Calculated properties

- Sn<sub>2</sub>(PO<sub>4</sub>)Cl [Ama2, no. 40]: r2SCAN with spin–orbit coupling bandgap (r2SCAN, SOC included) 2.95 eV
- CsScCl<sub>4</sub> [Pbcn, no. 60]: r2SCAN with spin–orbit coupling bandgap (r2SCAN, SOC included) 4.47 eV
- C13H9BrN4 [Cc]: r2SCAN with spin–orbit coupling bandgap (r2SCAN, SOC included) 3.03 eV
- RbMgInCl<sub>6</sub> [P312, no. 149]: r2SCAN with spin–orbit coupling bandgap (r2SCAN, SOC included) 4.52 eV
- AgNbS<sub>3</sub> [P-1, no. 2]: r2SCAN with spin–orbit coupling bandgap (r2SCAN, SOC included) 0.23 eV
- CaAsP [Cc, no. 9]: r2SCAN with spin–orbit coupling bandgap (r2SCAN, SOC included) 0.68 eV
- C<sub>15</sub>H<sub>6</sub>F<sub>4</sub>INO [P2<sub>1</sub>, no. 4]: r2SCAN with spin–orbit coupling bandgap (r2SCAN, SOC included) 3.02 eV
- HfSnGe<sub>2</sub>O<sub>7</sub> [C2, no. 5]: r2SCAN with spin–orbit coupling bandgap (r2SCAN, SOC included) 3.27 eV
- C34H32N4O8Zn2 [P-1]: r2SCAN with spin–orbit coupling bandgap (r2SCAN, SOC included) 3.16 eV
- LiPdPaTe<sub>3</sub> [P2<sub>1</sub>/m, no. 11]: r2SCAN with spin–orbit coupling bandgap (r2SCAN, SOC included) 0.37 eV
- Ba<sub>3</sub>(BH<sub>4</sub>)<sub>3</sub>(BO<sub>3</sub>) [Cmc2<sub>1</sub>, no. 36]: r2SCAN with spin–orbit coupling bandgap (r2SCAN, SOC included) 4.32 eV
- Cs<sub>3</sub>BiSe<sub>3</sub> [P2<sub>1</sub>3, no. 198]: r2SCAN with spin–orbit coupling bandgap (r2SCAN, SOC included) 2.10 eV
- Fr4BrCl3 [Cmmm]: r2SCAN with spin–orbit coupling bandgap (r2SCAN, SOC included) 4.50 eV
- Nb4Co5Sb5 [I-4]: r2SCAN with spin–orbit coupling bandgap (r2SCAN, SOC included) 1.17 eV
- CaMgTaN<sub>3</sub> [P2<sub>1</sub>/m, no. 11]: r2SCAN with spin–orbit coupling bandgap (r2SCAN, SOC included) 1.31 eV
- BiInS2 [P3m1]: r2SCAN with spin–orbit coupling bandgap (r2SCAN, SOC included) 0.85 eV
- CaMgGe [Pnma, no. 62]: r2SCAN with spin–orbit coupling bandgap (r2SCAN, SOC included) 0.17 eV
- KAuSe [Cmcm]: r2SCAN with spin–orbit coupling bandgap (r2SCAN, SOC included) 2.11 eV
- Rb<sub>2</sub>Na<sub>2</sub>ThS<sub>4</sub> [C2/m, no. 12]: r2SCAN with spin–orbit coupling bandgap (r2SCAN, SOC included) 3.11 eV
- CaYb(CN2)I2 [Cm]: r2SCAN with spin–orbit coupling bandgap (r2SCAN, SOC included) 0.62 eV
- KCO<sub>2</sub>N<sub>6</sub> [P-1, no. 2]: r2SCAN with spin–orbit coupling bandgap (r2SCAN, SOC included) 3.21 eV
- C4H6O6Zn [P21/c]: r2SCAN with spin–orbit coupling bandgap (r2SCAN, SOC included) 3.21 eV
- Fr<sub>2</sub>(NH<sub>3</sub>)H<sub>2</sub> [Cm, no. 8]: r2SCAN with spin–orbit coupling bandgap (r2SCAN, SOC included) 2.98 eV
- ZnGeF6 [Fm-3m]: r2SCAN with spin–orbit coupling bandgap (r2SCAN, SOC included) 5.17 eV